Relaxed structures from a DFT study of these cases:
- a 2-atom Re cluster on bare cubic TaN(100), distorted
- a single Re adatom on bare cubic TaN(100), distorted
- a 3-atom Re cluster on bare cubic TaN(100), distorted
- a 4-atom Re cluster on bare cubic TaN(100), distorted
- a 5-atom Re cluster on bare cubic TaN(100), distorted
- a 6-atom Re cluster on bare cubic TaN(100), distorted

They can include metastable forms and reference structures, such as a clean host or a free molecule. Learned potentials proposed many of the starting structures, and made any amorphous part.

A slab (N48Re4Ta48), relaxed in RPBE with the first 32 atoms held:
100
Lattice="12.4087 0 0 0 12.4087 0 0 0 23.4" pbc="T T F"
N 0 0 2
N 3.102 0 2
N 6.204 0 2
N 9.307 0 2
Ta 1.551 1.551 2
Ta 4.653 1.551 2
Ta 7.755 1.551 2
Ta 10.858 1.551 2
N 0 3.102 2
N 3.102 3.102 2
N 6.204 3.102 2
N 9.307 3.102 2
Ta 1.551 4.653 2
Ta 4.653 4.653 2
Ta 7.755 4.653 2
Ta 10.858 4.653 2
N 0 6.204 2
N 3.102 6.204 2
N 6.204 6.204 2
N 9.307 6.204 2
Ta 1.551 7.755 2
Ta 4.653 7.755 2
Ta 7.755 7.755 2
Ta 10.858 7.755 2
N 0 9.306 2
N 3.102 9.306 2
N 6.204 9.306 2
N 9.307 9.306 2
Ta 1.551 10.858 2
Ta 4.653 10.858 2
Ta 7.755 10.858 2
Ta 10.858 10.858 2
N 4.666 1.428 4.096
Ta 3.229 3.148 4.132
Ta 6.091 3.161 4.124
Ta 2.947 12.395 4.131
Ta 6.375 12.376 4.124
N 10.881 1.381 4.159
N 1.558 1.703 4.195
N 7.738 1.708 4.197
Ta 9.462 3.092 4.203
N 1.541 4.506 4.204
N 7.798 4.504 4.214
N 4.646 4.821 4.228
N 10.845 4.81 4.16
Ta 2.984 6.192 4.23
Ta 9.161 6.214 4.193
N 4.671 7.607 4.16
N 10.861 7.589 4.159
N 1.548 7.914 4.158
N 7.755 7.913 4.185
Ta 3.238 9.302 4.177
Ta 9.461 9.301 4.184
Ta 12.279 9.32 4.22
N 1.56 10.694 4.213
N 7.801 10.697 4.195
N 4.649 11.013 4.179
N 10.845 11.024 4.176
Ta 9.175 0.003 4.327
Ta 12.298 3.096 4.26
Ta 0.109 6.205 4.293
Ta 6.319 6.182 4.336
Ta 6.111 9.33 4.322
Ta 0.129 12.396 4.328
N 6.186 0.02 6.319
Ta 10.881 1.491 6.32
Ta 4.63 1.588 6.269
N 6.257 3.094 6.334
N 3.049 3.166 6.333
Ta 10.926 4.692 6.308
Ta 1.5 7.687 6.31
Ta 7.715 7.726 6.341
Ta 10.953 7.703 6.306
Ta 4.738 7.772 6.318
Ta 10.873 10.875 6.322
N 3.12 12.371 6.322
Ta 1.405 1.504 6.419
Ta 7.928 1.508 6.415
Ta 1.458 4.73 6.404
Ta 7.675 4.736 6.439
Ta 4.699 10.69 6.398
N 9.337 3.134 6.51
Ta 4.723 4.813 6.463
N 3.087 9.282 6.478
N 9.332 9.287 6.513
Ta 7.749 10.933 6.485
Ta 1.468 10.954 6.453
N 3.106 6.239 6.592
N 9.315 6.212 6.593
N 12.386 3.099 6.658
N 0.02 9.313 6.652
N 6.281 9.285 6.732
N 9.371 12.368 6.755
N 12.385 6.223 6.915
N 6.212 6.283 6.879
N 12.339 12.392 6.864
Re 3.455 0.324 8.328
Re 5.904 0.309 8.323
Re 5.887 2.75 8.333
Re 3.448 2.766 8.329

A slab (N48Re4Ta48), relaxed in r2SCAN+rVV10 with the first 32 atoms held:
100
Lattice="12.4087 0 0 0 12.4087 0 0 0 23.4" pbc="T T F"
N 0 0 2
N 3.102 0 2
N 6.204 0 2
N 9.307 0 2
Ta 1.551 1.551 2
Ta 4.653 1.551 2
Ta 7.755 1.551 2
Ta 10.858 1.551 2
N 0 3.102 2
N 3.102 3.102 2
N 6.204 3.102 2
N 9.307 3.102 2
Ta 1.551 4.653 2
Ta 4.653 4.653 2
Ta 7.755 4.653 2
Ta 10.858 4.653 2
N 0 6.204 2
N 3.102 6.204 2
N 6.204 6.204 2
N 9.307 6.204 2
Ta 1.551 7.755 2
Ta 4.653 7.755 2
Ta 7.755 7.755 2
Ta 10.858 7.755 2
N 0 9.306 2
N 3.102 9.306 2
N 6.204 9.306 2
N 9.307 9.306 2
Ta 1.551 10.858 2
Ta 4.653 10.858 2
Ta 7.755 10.858 2
Ta 10.858 10.858 2
N 7.812 1.708 4.107
Ta 3.294 3.047 4.077
Ta 9.536 3.085 4.121
Ta 12.253 3.129 4.136
N 1.57 4.475 4.147
N 7.8 4.468 4.091
N 4.652 4.805 4.141
N 10.831 4.852 4.12
Ta 2.928 6.183 4.142
N 4.638 7.562 4.114
N 10.836 7.6 4.07
N 1.578 7.933 4.124
N 7.825 7.964 4.121
Ta 3.278 9.319 4.133
Ta 9.543 9.375 4.13
N 7.792 10.665 4.097
Ta 0.191 12.331 4.063
Ta 2.966 12.38 4.13
N 4.695 1.365 4.185
N 1.545 1.667 4.155
Ta 6.077 3.092 4.212
Ta 0.131 6.205 4.246
Ta 6.347 6.204 4.214
Ta 9.12 6.22 4.155
Ta 6.098 9.287 4.224
Ta 12.284 9.343 4.161
N 4.698 11.019 4.157
Ta 6.372 12.402 4.234
Ta 9.257 12.372 4.226
N 10.92 1.38 4.255
N 1.594 10.674 4.261
N 10.928 11.013 4.49
N 3.097 3.138 6.131
Ta 7.774 1.51 6.202
Ta 7.695 4.686 6.192
Ta 10.922 4.741 6.193
Ta 1.493 7.648 6.218
Ta 7.701 7.722 6.208
Ta 10.958 7.729 6.173
Ta 4.755 7.825 6.209
Ta 7.714 10.872 6.203
N 0.109 12.368 6.173
N 3.159 12.387 6.193
Ta 4.776 10.783 6.313
Ta 4.786 1.599 6.435
Ta 1.409 1.732 6.445
N 9.362 3.111 6.373
N 12.318 3.169 6.361
Ta 4.76 4.545 6.362
Ta 1.533 4.748 6.367
N 3.143 6.225 6.365
N 3.116 9.25 6.407
N 9.359 9.293 6.385
Ta 10.877 1.431 6.453
N 9.282 6.215 6.47
N 0.025 9.29 6.491
N 6.219 0.005 6.566
N 6.369 3.079 6.581
N 6.175 6.193 6.622
Ta 1.623 10.787 6.551
Ta 10.902 10.998 6.586
N 9.247 12.367 6.595
N 6.306 9.28 6.685
N 12.403 6.212 6.781
Re 2.991 2.863 8.132
Re 0.313 0.166 8.178
Re 2.951 0.212 8.202
Re 1.693 1.534 9.729

A slab (N48Re4Ta48), relaxed in RPBE with the first 32 atoms held:
100
Lattice="12.4087 0 0 0 12.4087 0 0 0 23.4" pbc="T T F"
N 0 0 2
N 3.102 0 2
N 6.204 0 2
N 9.307 0 2
Ta 1.551 1.551 2
Ta 4.653 1.551 2
Ta 7.755 1.551 2
Ta 10.858 1.551 2
N 0 3.102 2
N 3.102 3.102 2
N 6.204 3.102 2
N 9.307 3.102 2
Ta 1.551 4.653 2
Ta 4.653 4.653 2
Ta 7.755 4.653 2
Ta 10.858 4.653 2
N 0 6.204 2
N 3.102 6.204 2
N 6.204 6.204 2
N 9.307 6.204 2
Ta 1.551 7.755 2
Ta 4.653 7.755 2
Ta 7.755 7.755 2
Ta 10.858 7.755 2
N 0 9.306 2
N 3.102 9.306 2
N 6.204 9.306 2
N 9.307 9.306 2
Ta 1.551 10.858 2
Ta 4.653 10.858 2
Ta 7.755 10.858 2
Ta 10.858 10.858 2
Ta 3.267 3.078 4.128
N 10.876 4.844 4.142
N 4.634 7.579 4.146
N 10.867 7.593 4.132
N 1.579 7.925 4.134
Ta 0.164 12.373 4.105
Ta 2.954 12.396 4.143
N 4.662 1.395 4.234
N 10.868 1.41 4.241
N 1.539 1.694 4.184
N 7.789 1.709 4.155
Ta 6.084 3.101 4.237
Ta 9.465 3.123 4.177
Ta 12.256 3.13 4.168
N 1.554 4.487 4.193
N 7.761 4.51 4.155
N 4.652 4.798 4.2
Ta 2.952 6.174 4.226
N 7.774 7.906 4.168
Ta 3.264 9.326 4.195
Ta 6.088 9.285 4.221
Ta 9.462 9.307 4.199
Ta 12.284 9.32 4.233
N 7.767 10.682 4.17
N 4.672 11.02 4.2
Ta 6.32 -0.001 4.281
Ta 0.151 6.213 4.266
Ta 6.315 6.2 4.295
Ta 9.19 6.213 4.254
N 1.565 10.696 4.29
N 10.87 11.002 4.254
Ta 9.214 12.392 4.263
N 3.108 0.007 6.236
N 3.15 3.116 6.245
N 0.037 12.348 6.231
Ta 7.733 1.526 6.296
Ta 7.739 4.718 6.313
Ta 10.802 4.713 6.27
Ta 1.503 7.683 6.285
Ta 7.744 7.707 6.325
Ta 10.856 7.725 6.283
Ta 4.715 7.777 6.289
Ta 7.733 10.88 6.304
N 12.293 3.18 6.402
Ta 4.72 4.629 6.423
Ta 4.729 10.832 6.439
Ta 10.866 1.458 6.526
Ta 4.767 1.551 6.537
Ta 1.418 1.693 6.484
N 9.326 3.087 6.534
Ta 1.552 4.681 6.479
N 3.13 6.228 6.536
N 3.119 9.251 6.513
Ta 10.899 10.851 6.471
N 6.297 3.119 6.647
N 0.01 9.251 6.605
N 9.312 9.302 6.591
Ta 1.605 10.784 6.619
N 9.271 12.389 6.614
N 6.254 9.284 6.726
N 6.247 12.393 6.69
N 6.196 6.218 6.797
N 9.284 6.224 6.77
N 12.397 6.184 6.753
Re 2.974 0.136 8.292
Re 0.301 0.239 8.294
Re 2.833 2.804 8.313
Re 1.792 1.336 9.983

A slab (N48Re5Ta48), relaxed in PBEsol with the first 32 atoms held:
101
Lattice="12.4087 0 0 0 12.4087 0 0 0 23.4" pbc="T T F"
N 0 0 2
N 3.102 0 2
N 6.204 0 2
N 9.307 0 2
Ta 1.551 1.551 2
Ta 4.653 1.551 2
Ta 7.755 1.551 2
Ta 10.858 1.551 2
N 0 3.102 2
N 3.102 3.102 2
N 6.204 3.102 2
N 9.307 3.102 2
Ta 1.551 4.653 2
Ta 4.653 4.653 2
Ta 7.755 4.653 2
Ta 10.858 4.653 2
N 0 6.204 2
N 3.102 6.204 2
N 6.204 6.204 2
N 9.307 6.204 2
Ta 1.551 7.755 2
Ta 4.653 7.755 2
Ta 7.755 7.755 2
Ta 10.858 7.755 2
N 0 9.306 2
N 3.102 9.306 2
N 6.204 9.306 2
N 9.307 9.306 2
Ta 1.551 10.858 2
Ta 4.653 10.858 2
Ta 7.755 10.858 2
Ta 10.858 10.858 2
N 7.753 1.686 4.049
N 4.652 1.385 4.137
N 10.857 1.385 4.134
N 1.547 1.713 4.123
Ta 6.054 3.124 4.105
Ta 9.454 3.122 4.106
N 1.551 4.484 4.111
N 7.754 4.523 4.095
N 4.65 4.825 4.142
N 10.853 4.826 4.142
Ta 6.357 6.211 4.131
Ta 9.147 6.215 4.127
N 4.644 7.594 4.11
N 10.862 7.593 4.111
N 1.552 7.916 4.107
N 7.753 7.929 4.104
N 1.553 10.672 4.11
N 4.639 11.01 4.14
N 10.862 11.008 4.141
Ta 6.338 12.371 4.095
Ta 9.168 12.369 4.094
Ta 3.251 3.1 4.24
Ta 12.257 3.1 4.237
Ta 0.137 6.196 4.158
Ta 2.961 6.2 4.153
Ta 3.236 9.299 4.201
Ta 6.079 9.33 4.236
Ta 9.43 9.324 4.223
Ta 12.28 9.299 4.206
N 7.755 10.692 4.18
Ta 0.131 12.394 4.162
Ta 2.961 12.392 4.157
Ta 1.551 1.582 6.21
Ta 7.76 1.604 6.167
N 6.334 3.295 6.23
N 9.177 3.301 6.232
Ta 1.547 4.65 6.199
Ta 1.527 7.806 6.194
Ta 4.646 7.825 6.204
Ta 7.736 7.819 6.212
Ta 10.891 7.833 6.203
Ta 1.534 10.834 6.201
N 6.178 12.372 6.247
N 9.329 12.356 6.242
Ta 4.527 1.574 6.33
Ta 10.977 1.577 6.329
Ta 4.562 4.507 6.332
Ta 10.948 4.518 6.328
N 9.363 6.257 6.343
Ta 4.613 10.804 6.291
Ta 10.934 10.806 6.29
N 3.101 6.208 6.448
N 6.138 6.243 6.353
Ta 7.732 10.669 6.354
N 0.022 0.008 6.475
N 12.401 6.202 6.473
N 3.077 12.403 6.453
N 0.093 3.094 6.584
N 3.002 3.096 6.586
N 0.03 9.303 6.642
N 3.075 9.302 6.588
N 6.163 9.278 6.632
N 9.341 9.29 6.578
Ta 7.757 4.987 6.833
Re 6.52 0.367 8.162
Re 8.992 0.358 8.156
Re 6.398 2.808 8.175
Re 9.109 2.802 8.176
Re 7.756 4.497 9.242

A slab (N48Re5Ta48), relaxed in PBEsol with the first 32 atoms held:
101
Lattice="12.4087 0 0 0 12.4087 0 0 0 23.4" pbc="T T F"
N 0 0 2
N 3.102 0 2
N 6.204 0 2
N 9.307 0 2
Ta 1.551 1.551 2
Ta 4.653 1.551 2
Ta 7.755 1.551 2
Ta 10.858 1.551 2
N 0 3.102 2
N 3.102 3.102 2
N 6.204 3.102 2
N 9.307 3.102 2
Ta 1.551 4.653 2
Ta 4.653 4.653 2
Ta 7.755 4.653 2
Ta 10.858 4.653 2
N 0 6.204 2
N 3.102 6.204 2
N 6.204 6.204 2
N 9.307 6.204 2
Ta 1.551 7.755 2
Ta 4.653 7.755 2
Ta 7.755 7.755 2
Ta 10.858 7.755 2
N 0 9.306 2
N 3.102 9.306 2
N 6.204 9.306 2
N 9.307 9.306 2
Ta 1.551 10.858 2
Ta 4.653 10.858 2
Ta 7.755 10.858 2
Ta 10.858 10.858 2
Ta 0.161 0.029 4.098
Ta 2.949 0.031 4.103
N 4.655 1.403 4.148
N 10.866 1.403 4.148
N 7.758 1.734 4.111
N 1.556 4.511 4.09
N 7.761 4.477 4.099
N 4.667 4.829 4.105
N 10.831 4.828 4.1
N 4.68 7.588 4.149
N 10.826 7.583 4.145
N 7.757 7.93 4.1
Ta 3.268 9.283 4.098
Ta 12.243 9.277 4.097
N 1.552 10.703 4.064
N 7.76 10.71 4.101
Ta 6.321 0.012 4.183
Ta 9.189 0.018 4.174
N 1.553 1.737 4.183
Ta 3.245 3.096 4.169
Ta 6.069 3.106 4.201
Ta 9.456 3.103 4.185
Ta 12.273 3.1 4.188
Ta 0.121 6.226 4.184
Ta 2.97 6.227 4.157
Ta 6.352 6.214 4.179
Ta 9.148 6.214 4.163
N 1.55 7.902 4.166
Ta 6.054 9.311 4.191
Ta 9.468 9.307 4.169
N 4.647 11.017 4.165
N 10.867 11.016 4.166
N 12.322 0.039 6.199
N 3.208 0.055 6.201
Ta 7.744 1.561 6.194
Ta 4.693 4.624 6.191
Ta 7.73 4.624 6.192
Ta 10.862 4.635 6.187
Ta 1.522 4.7 6.179
Ta 7.739 7.732 6.19
N 0.05 9.344 6.177
N 3.062 9.312 6.178
Ta 7.746 10.845 6.187
Ta 1.565 10.957 6.233
Ta 4.697 1.609 6.301
Ta 10.851 1.595 6.304
Ta 1.549 1.577 6.431
N 3.13 6.175 6.432
Ta 1.532 7.667 6.388
Ta 4.672 7.839 6.351
Ta 10.902 7.82 6.361
Ta 4.742 10.822 6.392
Ta 10.781 10.828 6.4
N 6.239 0.001 6.492
N 9.271 0.002 6.463
N 0.016 3.131 6.499
N 3.093 3.141 6.451
N 9.292 3.123 6.547
N 6.195 6.211 6.521
N 9.306 6.211 6.468
N 12.366 6.171 6.508
N 6.27 9.295 6.544
N 9.265 9.282 6.48
N 6.234 3.118 6.612
Re 0.268 9.543 8.193
Re 2.833 9.547 8.194
Re 0.274 12.102 8.215
Re 2.82 12.113 8.216
Re 1.555 10.798 9.896

A slab (N48Re5Ta48), relaxed in PBEsol with the first 32 atoms held:
101
Lattice="12.4087 0 0 0 12.4087 0 0 0 23.4" pbc="T T F"
N 0 0 2
N 3.102 0 2
N 6.204 0 2
N 9.307 0 2
Ta 1.551 1.551 2
Ta 4.653 1.551 2
Ta 7.755 1.551 2
Ta 10.858 1.551 2
N 0 3.102 2
N 3.102 3.102 2
N 6.204 3.102 2
N 9.307 3.102 2
Ta 1.551 4.653 2
Ta 4.653 4.653 2
Ta 7.755 4.653 2
Ta 10.858 4.653 2
N 0 6.204 2
N 3.102 6.204 2
N 6.204 6.204 2
N 9.307 6.204 2
Ta 1.551 7.755 2
Ta 4.653 7.755 2
Ta 7.755 7.755 2
Ta 10.858 7.755 2
N 0 9.306 2
N 3.102 9.306 2
N 6.204 9.306 2
N 9.307 9.306 2
Ta 1.551 10.858 2
Ta 4.653 10.858 2
Ta 7.755 10.858 2
Ta 10.858 10.858 2
N 1.567 1.707 4.065
N 7.78 1.688 4.083
Ta 3.291 3.112 4.08
Ta 9.492 3.112 4.091
N 1.572 4.489 4.129
N 7.757 4.486 4.082
N 4.649 7.573 4.116
N 10.85 7.577 4.101
N 1.569 7.905 4.095
N 7.792 7.919 4.098
N 7.768 10.669 4.115
Ta 0.146 12.394 4.094
Ta 2.951 12.375 4.099
N 4.657 1.385 4.153
N 10.868 1.415 4.172
Ta 6.074 3.103 4.186
N 4.678 4.817 4.163
N 10.864 4.816 4.165
Ta 0.139 6.172 4.19
Ta 2.972 6.181 4.172
Ta 6.333 6.205 4.193
Ta 9.171 6.185 4.152
Ta 3.261 9.303 4.16
Ta 6.088 9.289 4.184
Ta 9.476 9.31 4.163
Ta 12.285 9.31 4.198
N 1.556 10.677 4.177
N 4.66 11.001 4.158
N 10.876 11.003 4.166
Ta 6.318 12.383 4.198
Ta 9.202 12.383 4.171
Ta 12.284 3.118 4.281
N 12.363 0.028 6.209
Ta 7.695 1.505 6.161
Ta 1.524 1.556 6.227
N 3.131 3.077 6.176
N 9.144 3.098 6.215
Ta 7.69 4.694 6.163
Ta 1.526 7.691 6.19
Ta 4.724 7.791 6.202
Ta 7.705 7.751 6.182
Ta 10.906 7.834 6.188
Ta 7.733 10.862 6.197
N 3.171 12.36 6.17
Ta 1.605 4.679 6.31
Ta 4.745 10.819 6.33
Ta 10.944 10.848 6.339
N 9.311 0.023 6.411
Ta 4.79 1.538 6.355
Ta 4.691 4.615 6.352
Ta 10.953 4.66 6.405
N 9.313 6.196 6.392
N 3.146 6.251 6.441
N 3.114 9.27 6.423
Ta 1.548 10.798 6.408
Ta 10.832 1.707 6.509
N 6.267 3.107 6.522
N 12.387 6.231 6.53
N 0.051 9.262 6.534
N 9.312 9.314 6.474
N 6.182 6.211 6.578
N 6.254 9.292 6.627
N 6.239 12.369 6.559
N 11.039 3.299 7.827
Re 0.428 0.184 8.216
Re 2.953 0.239 8.189
Re 0.427 2.758 8.206
Re 2.996 2.791 8.176
Re 1.74 1.474 9.893

A slab (N48Re5Ta48, net moment 0.7 μB), relaxed in r2SCAN+rVV10 with the first 32 atoms held:
101
Lattice="12.4087 0 0 0 12.4087 0 0 0 23.4" pbc="T T F"
N 0 0 2
N 3.102 0 2
N 6.204 0 2
N 9.307 0 2
Ta 1.551 1.551 2
Ta 4.653 1.551 2
Ta 7.755 1.551 2
Ta 10.858 1.551 2
N 0 3.102 2
N 3.102 3.102 2
N 6.204 3.102 2
N 9.307 3.102 2
Ta 1.551 4.653 2
Ta 4.653 4.653 2
Ta 7.755 4.653 2
Ta 10.858 4.653 2
N 0 6.204 2
N 3.102 6.204 2
N 6.204 6.204 2
N 9.307 6.204 2
Ta 1.551 7.755 2
Ta 4.653 7.755 2
Ta 7.755 7.755 2
Ta 10.858 7.755 2
N 0 9.306 2
N 3.102 9.306 2
N 6.204 9.306 2
N 9.307 9.306 2
Ta 1.551 10.858 2
Ta 4.653 10.858 2
Ta 7.755 10.858 2
Ta 10.858 10.858 2
N 4.641 1.374 4.135
N 10.861 1.366 4.125
N 7.737 1.666 4.061
Ta 6.021 3.124 4.082
Ta 9.467 3.108 4.093
N 1.544 4.469 4.14
N 7.751 4.526 4.073
N 4.635 4.83 4.146
N 10.835 4.835 4.147
Ta 6.36 6.222 4.144
Ta 9.131 6.24 4.133
N 4.644 7.577 4.118
N 10.867 7.58 4.121
N 1.555 7.928 4.096
N 7.74 7.957 4.112
N 1.577 10.645 4.101
Ta 6.337 12.338 4.098
Ta 9.141 12.344 4.098
N 1.52 1.724 4.165
Ta 0.146 6.192 4.174
Ta 2.935 6.196 4.155
Ta 3.265 9.282 4.211
Ta 9.442 9.311 4.226
Ta 12.274 9.292 4.246
N 4.594 11.021 4.151
N 10.854 11.01 4.151
Ta 0.14 12.38 4.178
Ta 2.912 12.395 4.154
Ta 3.242 3.101 4.294
Ta 12.239 3.104 4.284
Ta 6.068 9.338 4.285
N 7.761 10.68 4.269
N 6.183 0.006 6.239
Ta 1.549 1.596 6.248
Ta 7.772 1.643 6.201
N 6.329 3.282 6.215
N 9.157 3.328 6.221
Ta 1.538 4.649 6.229
Ta 1.465 7.809 6.204
Ta 4.659 7.818 6.224
Ta 7.693 7.814 6.23
Ta 10.903 7.846 6.227
Ta 1.476 10.827 6.206
N 9.316 12.349 6.237
Ta 4.501 1.592 6.347
Ta 10.972 1.595 6.343
N 9.342 6.252 6.332
Ta 4.684 10.793 6.324
Ta 10.963 10.8 6.311
Ta 4.556 4.455 6.396
Ta 10.944 4.488 6.382
N 3.098 6.202 6.436
N 6.126 6.203 6.352
Ta 7.671 10.654 6.431
N 3.074 12.385 6.419
N 0.004 0.031 6.509
N 12.376 6.184 6.512
N 3.075 9.313 6.542
N 9.313 9.306 6.56
N 0.103 3.094 6.657
N 2.967 3.101 6.675
N 6.158 9.235 6.762
N 0.025 9.295 6.772
Ta 7.759 4.977 6.86
Re 6.509 0.372 8.181
Re 8.994 0.352 8.168
Re 6.37 2.819 8.189
Re 9.125 2.807 8.189
Re 7.753 4.476 9.271

A slab (N48Re5Ta48, net moment 0.2 μB), relaxed in RPBE with the first 32 atoms held:
101
Lattice="12.4087 0 0 0 12.4087 0 0 0 23.4" pbc="T T F"
N 0 0 2
N 3.102 0 2
N 6.204 0 2
N 9.307 0 2
Ta 1.551 1.551 2
Ta 4.653 1.551 2
Ta 7.755 1.551 2
Ta 10.858 1.551 2
N 0 3.102 2
N 3.102 3.102 2
N 6.204 3.102 2
N 9.307 3.102 2
Ta 1.551 4.653 2
Ta 4.653 4.653 2
Ta 7.755 4.653 2
Ta 10.858 4.653 2
N 0 6.204 2
N 3.102 6.204 2
N 6.204 6.204 2
N 9.307 6.204 2
Ta 1.551 7.755 2
Ta 4.653 7.755 2
Ta 7.755 7.755 2
Ta 10.858 7.755 2
N 0 9.306 2
N 3.102 9.306 2
N 6.204 9.306 2
N 9.307 9.306 2
Ta 1.551 10.858 2
Ta 4.653 10.858 2
Ta 7.755 10.858 2
Ta 10.858 10.858 2
N 7.751 1.68 4.108
Ta 6.061 3.131 4.137
Ta 9.445 3.13 4.139
N 7.755 4.53 4.132
Ta 6.326 12.365 4.128
Ta 9.174 12.365 4.129
N 4.655 1.395 4.188
N 10.848 1.399 4.19
N 1.548 1.71 4.174
N 1.556 4.481 4.164
N 4.641 4.815 4.197
N 10.859 4.817 4.202
Ta 0.134 6.197 4.203
Ta 2.963 6.2 4.197
Ta 6.338 6.202 4.172
Ta 9.167 6.211 4.17
N 4.648 7.604 4.157
N 10.863 7.604 4.165
N 1.559 7.908 4.153
N 7.751 7.913 4.157
N 1.562 10.687 4.151
N 4.635 10.998 4.198
N 10.853 10.995 4.202
Ta 0.116 12.392 4.216
Ta 2.964 12.392 4.203
Ta 3.245 3.104 4.345
Ta 12.269 3.105 4.337
Ta 3.228 9.297 4.282
Ta 6.092 9.329 4.328
Ta 9.421 9.317 4.315
Ta 12.3 9.302 4.268
N 7.758 10.7 4.251
Ta 1.544 1.591 6.312
Ta 7.755 1.604 6.288
N 6.336 3.284 6.323
N 9.184 3.28 6.324
Ta 1.542 4.641 6.305
Ta 1.495 7.838 6.306
Ta 4.647 7.831 6.313
Ta 7.722 7.829 6.32
Ta 10.91 7.85 6.32
Ta 1.499 10.802 6.307
N 6.183 12.388 6.328
N 9.322 12.363 6.321
Ta 4.53 1.583 6.436
Ta 10.98 1.579 6.437
N 6.149 6.222 6.434
N 9.348 6.243 6.413
Ta 4.649 10.8 6.424
Ta 10.933 10.796 6.425
Ta 4.569 4.484 6.481
Ta 10.948 4.505 6.463
N 3.1 6.211 6.532
Ta 7.716 10.677 6.475
N 3.073 12.39 6.531
N 0.023 0.004 6.599
N 12.396 6.199 6.59
N 3.08 9.306 6.739
N 9.33 9.286 6.732
N 0.099 3.095 6.775
N 2.99 3.095 6.768
N 6.167 9.261 6.847
N 0.018 9.3 6.928
Ta 7.758 4.977 7.001
Re 6.498 0.35 8.304
Re 9.005 0.334 8.297
Re 6.378 2.812 8.33
Re 9.123 2.796 8.33
Re 7.759 4.49 9.444

A slab (N48Re5Ta48, net moment 1.5 μB), relaxed in r2SCAN+rVV10 with the first 32 atoms held:
101
Lattice="12.4087 0 0 0 12.4087 0 0 0 23.4" pbc="T T F"
N 0 0 2
N 3.102 0 2
N 6.204 0 2
N 9.307 0 2
Ta 1.551 1.551 2
Ta 4.653 1.551 2
Ta 7.755 1.551 2
Ta 10.858 1.551 2
N 0 3.102 2
N 3.102 3.102 2
N 6.204 3.102 2
N 9.307 3.102 2
Ta 1.551 4.653 2
Ta 4.653 4.653 2
Ta 7.755 4.653 2
Ta 10.858 4.653 2
N 0 6.204 2
N 3.102 6.204 2
N 6.204 6.204 2
N 9.307 6.204 2
Ta 1.551 7.755 2
Ta 4.653 7.755 2
Ta 7.755 7.755 2
Ta 10.858 7.755 2
N 0 9.306 2
N 3.102 9.306 2
N 6.204 9.306 2
N 9.307 9.306 2
Ta 1.551 10.858 2
Ta 4.653 10.858 2
Ta 7.755 10.858 2
Ta 10.858 10.858 2
Ta 0.168 0.064 4.073
Ta 2.939 0.069 4.101
N 7.76 1.764 4.096
Ta 3.272 3.094 4.145
Ta 9.501 3.092 4.128
N 1.576 4.5 4.122
N 7.813 4.488 4.141
N 10.83 4.84 4.099
N 4.617 4.866 4.114
Ta 2.919 6.244 4.136
Ta 9.144 6.237 4.139
N 7.756 7.949 4.094
Ta 3.309 9.322 4.081
Ta 9.506 9.305 4.119
Ta 12.229 9.272 4.075
N 1.554 10.736 4.069
N 7.787 10.706 4.13
Ta 6.339 0.01 4.232
Ta 9.174 0.034 4.179
N 4.688 1.402 4.166
N 10.869 1.392 4.241
Ta 6.077 3.143 4.228
Ta 12.284 3.094 4.249
Ta 0.128 6.233 4.239
Ta 6.337 6.218 4.232
N 4.657 7.597 4.178
N 10.835 7.586 4.229
N 1.558 7.944 4.169
Ta 6.062 9.321 4.227
N 10.866 11.018 4.196
N 4.658 11.052 4.166
N 1.56 1.75 4.261
N 3.18 0.069 6.196
Ta 7.737 1.521 6.191
Ta 4.729 4.612 6.204
Ta 10.9 4.558 6.199
Ta 1.484 4.74 6.215
Ta 7.639 4.669 6.225
Ta 7.696 7.692 6.193
N 3.073 9.262 6.165
N 0.009 9.403 6.167
Ta 7.688 10.869 6.214
N -0.001 12.395 6.185
Ta 4.742 1.608 6.324
Ta 1.613 10.892 6.271
Ta 10.98 1.568 6.408
N 9.306 3.095 6.435
N 3.103 3.151 6.403
N 3.099 6.199 6.372
N 9.299 6.211 6.405
Ta 1.458 7.707 6.409
Ta 4.724 7.873 6.395
N 9.303 9.303 6.352
Ta 4.75 10.827 6.41
Ta 1.515 1.615 6.518
Ta 11.021 7.779 6.463
Ta 10.811 10.863 6.498
N 9.277 12.401 6.46
N 6.216 0.012 6.597
N 0.053 3.163 6.641
N 12.327 6.133 6.631
N 6.144 6.227 6.643
N 6.313 9.306 6.629
N 6.26 3.103 6.68
Re 0.266 9.572 8.22
Re 2.85 9.573 8.22
Re 0.282 12.136 8.234
Re 2.841 12.139 8.238
Re 1.579 10.829 9.925
